* P-4m2 Si3Ge with 1.9×10²⁰ Bi atoms/cm³ occupying 1.56% of the Ge positions, ordered alloy, periodic array of neutral dopants, at the undoped r2SCAN lattice, no spin-orbit coupling: LAK on r²SCAN geometries (remark: not checked against measurements) free-electron density normalized to the dopant density (n/N_dop) 1
* Hf(NH2)(HI)I3(ads) → Hf(NH2)I3(ads) + HI(ads) on mixed-terminated (Hf/N) HfN(100): harmonic transition-state theory on RPBE//rev-vdW-DF2 (remark: freeing the products takes more than this barrier; only an estimate, as no saddle converged; a reactant or product has no intact minimum) log10 of the forward rate constant in s⁻¹ at 200 °C 12.8, log10 of the forward rate constant in s⁻¹ at 300 °C 12.7, log10 of the forward rate constant in s⁻¹ at 400 °C 12.7
* t-hafnium oxide, Cd_{Hf}: HSE06 d_NN(Cd–O) at q = 0 2.21 angstrom, cadmium displacement from the lattice site in the 0 charge state 0.13 angstrom, d_NN(Cd–O) at q = -2 2.23 angstrom, cadmium displacement from the lattice site in the -2 charge state 0.01 angstrom
* aqueous cleavage of the Si-H bond of Si-H at a corner of a ten-atom cage cut from silicon and capped with H, as on a (111) face (a cluster model of silicon) by water (helped by NH3), 3 further explicit waters, etchant at 1 mol/L, associative path: ωB97M-V/C-PCM//B3LYP-D4 (remark: this method missed its lab check; the change with temperature is unreliable) log10 of the pseudo-first-order Eyring rate constant per bond in s⁻¹ at 80 °C and 1 mol/L etchant -7.8
* SiH4 on acac-precovered Mo(110) (2.3 acac/nm²), 1.75 nm² cell, acac: acetylacetonate: r²SCAN+rVV10//rev-vdW-DF2 (remark: the same calculation in rev-vdW-DF2 missed its lab check on clean surfaces; an adsorbed state may be short-lived; it may split as it lands; the layer has a lower arrangement that the search missed) E_ads (negative if bound) -2.66 eV
* bare hexagonal La2O3(0001), C atom (in CHO2; bonded to H and 2 O) of reacted HCOOH (split into CHO2 (on La) and H (on O)), coverage 0.83 per nm²: r²SCAN+rVV10 (remark: other products may be lower) d(C–H) 1.11 angstrom, minimum bond distance r_min(C–O) 1.25 angstrom, length of the longest carbon–oxygen bond 1.26 angstrom, z − z(top heavy atom of the adsorbate-free surface) 2.2 angstrom
* Al_n cluster (n = 2) on silylated α-cristobalite SiO2(101) (OSiMe3 coverage 2.4 nm⁻², OH coverage 2.4 nm⁻²), lowest form found, unreacted with the surface: rev-vdW-DF2 (remark: the same calculation in r2SCAN+rVV10 missed its lab check; may include a change of the surface itself; an atom lies within the surface) formation energy per metal atom (reference: bulk metal) 2.28 eV, binding energy per atom relative to free atoms (positive = bound) 1.07 eV
* the gas-phase abstraction Ru(C6H6)(chd) + O → Ru(cyclo[CH2CHCHCHCHCH])(C6H6) + OH, chd: 1,3-cyclohexadiene: ωB97X-D3(BJ) Δ_rS(298 K, 1 bar) 29.1 J/(mol K), ZPE correction to ΔH_rxn -14.3 kJ mol⁻¹
* cuprite (cuprous oxide), H_{i}, charge +1, Cs symmetry, local vibrational mode: the 3rd highest of 6 found about its light atoms, a bend or wag of H across its bond to O: r²SCAN (remark: the structure may be metastable in r2SCAN) harmonic frequency ω 852 cm⁻¹, harmonic LVM frequency with one ¹⁶O located 0.98 Å from the defect H replaced by ¹⁸O 849 cm⁻¹
* ZrSi2 (Cmcm), free-standing 0.42 nm diameter [001] nanowire, 3 atoms per repeat, as ZrSi2: RPBE on rescaled r²SCAN geometries (remark: not checked against measurements) excess energy with respect to bulk at 0 K 1.954 eV/atom, energy relative to bulk, normalised to the nominal surface area (T = 0 K) 1.93 J m-2
* amorphous In-Ga-O with In:Ga = 1:5, Ga atom (bonded to 4 O; 3.15 Å from the defect) at interstitial H (charge -1; as H on metal; nearest metals Ga at 1.5 Å, In at 2.5 Å, Ga at 2.8 Å, Ga at 2.9 Å and Ga at 3.2 Å): LAK on r²SCAN geometries (remark: such values missed their lab check; a learned potential made the glass; usually not the lowest form at this charge) quadrupole interaction constant C_Q of the ⁷¹Ga nucleus 20.6 MHz
* gallium nitride (GaN), Zn_{Ga}-B_{Ga} complex, charge 0, spin 1/2, about C1 symmetry, nucleus: B with 3 N at 1.49 to 1.55 Å, part of the defect, 2.78 Å from the atom with the most spin: r²SCAN on HSE06 geometries (remark: in a test radical the isotropic part was over 25% off the all-electron value) isotropic ¹¹B hyperfine coupling constant -1.23 MHz, A_dip(¹¹B) (A∥ = A_iso + 2A_dip) 0.43 MHz
* bare (0001) face of beta-Si3N4, C atom (bonded to 3 C and Ru) of intact adsorbed Ru(EtCp)2, coverage 0.67 per nm²: r²SCAN on r²SCAN+rVV10 geometries (remark: the surface is metastable, as it has a lower form; partly dissociated, with a bond stretched by over 18%; less sure, as electrons probably drifted into a level that the hole pulls down) Bader atomic charge q(C) in the core-hole final state, hole charge counted -1.20 e, Bader electrons gained by the adsorbate upon core-hole creation (overestimates the charge transfer) 0.38
* amorphous In-Ga-Zn oxide (In:Ga:Zn = 2:1:3), interstitial H (charge -1): r²SCAN (remark: not checked against measurements; a learned potential made the glass; with the core hole its sign may differ; some sites aren't minima in HSE06; some sites include a lasting rearrangement of the glass; most sites probably have a lower form) scatter (1σ) of the initial-state O 1s binding-energy shift among 28 sites, each averaged over the O within 4 Å of the defect, relative to the same atoms without it 0.09 eV
* (111) surface of MgO, hydroxylated with 13.1 bridging OH per nm², gain peak (mostly the C-H stretch of CH3 bonded to N; the highest in wavenumber of 3 such) in the infrared difference spectrum (after less before, reacting groups only, field normal to the surface, 20 cm-1 line width) of the step O-H* + Hf(NMe2)4 → O-Hf(NMe2)3* + HNMe2, 0.9 nm² cell: r²SCAN+rVV10 (remark: not checked against measurements; the product may have lower forms) increase in I_IR per cell, reported as one line of the same peak amplitude 9.4 km/mol
* monoclinic ZrO2 (P21/c), Cl on O's site next to interstitial F, charge +1, spin 1/2, on the O site with 3 Zr at a mean 2.09 Å, about C1 symmetry, nucleus: Zr with 7 O at 2.04 to 2.36 Å and 1 Cl at 2.92 Å, 2.18 Å from the atom with the most spin: HSE06 (remark: this charge is never the stable one; the isotropic part is numerically unsure by about 3 MHz; the isotropic part lacks core polarization) ⁹¹Zr Fermi contact term A_iso 7.79 MHz
* amorphous In-Ga-Zn-O (In:Ga:Zn = 1:1:4), O atom (of those within 4 Å) whose 1s level changes most at an O vacancy holding two H (charge 0): LAK ΔSCF on r²SCAN geometries (remark: not checked against measurements; a learned potential made the glass; some sites include a lasting rearrangement of the glass) O 1s XPS binding-energy shift from the element's mean in the defect-free film (6-site average) 0.09 eV, O 1s core-level shift (CLS) from the mean O 1s BE of the defect-free film, minimum across 6 sites -0.41 eV, O 1s chemical shift with respect to the average O 1s binding energy in the defect-free film, highest of 6 sites 0.62 eV, 1-sigma scatter of the oxygen 1s core-electron binding energy shift (ΔCEBE) across 6 sites 0.38 eV
* 4H-silicon carbide, Ti_{Si}-Si_{C} complex, 4H polytype, charge +1, spin 1/2, on the quasi-cubic site of C and the quasi-cubic site of Si, about C3v symmetry, nucleus: Si with 4 C at 1.89 to 1.90 Å, 3.36 Å from the atom with the most spin: r²SCAN on HSE06 geometries Voronoi spin population of the atom 0.001 electrons
* cobalt disilicide (CoSi2) (Fm-3m), P_{i}, P takes a site of Co and pushes that atom out, under 1 bar each of PH3 and H2, if no compound forms: r²SCAN (remark: not checked against measurements) log10 of the equilibrium concentration of dissolved P in atoms per host atom at 100 °C -14.0, log10 of the equilibrium concentration of dissolved P in atoms per host atom at 400 °C -7.3, log10 of the equilibrium concentration of dissolved P in atoms per host atom at 800 °C -4.0
* indium phosphide (InP), Ta_{In}, net spin 1 μB at charge +1 and 2 μB at charge 0: DD-r²SCAN mass-weighted structural difference ΔQ = (Σ m_i ΔR_i²)^½ between charge states +1 and 0 1.42 amu^½ Å, maximum ionic displacement between the +1 and 0 charge states 0.04 angstrom
* α-Al2O3(0001) bearing 15.3 bridging OH per nm² (hydroxylated), reaction O-H* + (O)2Ti(OiPr)2* → (O)3Ti(OiPr)* + iPrOH (later ligand exchange; following O-H* + Ti(OiPr)4 → O-Ti(OiPr)3* + iPrOH and then O-H* + O-Ti(OiPr)3* → (O)2Ti(OiPr)2* + iPrOH; the grafted Ti is bonded to two O and one OH of the surface), 1.37 nm² cell: rev-vdW-DF2//r²SCAN+rVV10 (remark: not checked against measurements) energy of reaction including desorption of the gaseous product 0.66 eV, ΔE to the adsorbed products (before desorption) 0.20 eV, energy change on desorption of the product molecule (adsorbed → gas) 0.46 eV
* HfZrO4 (Pc), La on Hf's site next to Ta on Hf's site, an ordered alloy, in its lowest form at each charge: HSE06 (remark: the spin is unsure; not checked against measurements) formation enthalpy change ΔH_f of the defect (q = -2, E_F = E_VBM) at -1.5% hydrostatic volumetric strain 279 meV, formation enthalpy change ΔH_f of the defect (q = -2, E_F = E_VBM) at +1.5% hydrostatic volumetric strain -275 meV, formation energy at -2% (001) biaxial strain relative to the unstrained crystal, charge state -2, Fermi level at the valence band maximum 270 meV, formation energy at +2% (001) biaxial strain relative to the unstrained crystal, charge state -2, Fermi level at the valence band maximum -377 meV, ΔE_f (q = -2, E_F = E_VBM) at -1% strain under uniaxial stress along [100] 21 meV, ΔE_f (q = -2, E_F = E_VBM) at +1% strain under uniaxial stress along [100] -34 meV
* (Al, Mo)-codoped t-HfO2 (P42/nmc) with dopants on 12.5% and 6.25% of cation sites, respectively, stress-free, one quasi-random Hf26Al4Mo2O64 cell: r²SCAN+rVV10 (remark: not checked against measurements; the tetragonal cell is distorted, and is tetragonal only on average) ⟨ε_∞⟩ 4.74
* amorphous Ga-Zn oxide (Ga:Zn = 5:1), O atom (bonded to 3 Ga at 1.80 to 2.01 Å) (the lower in coupling of 2 such), defect-free, quenched sample 6: r²SCAN with semicore states (remark: such values missed their lab check; a learned potential made the glass) ¹⁷O quadrupolar coupling constant C_Q 4.25 MHz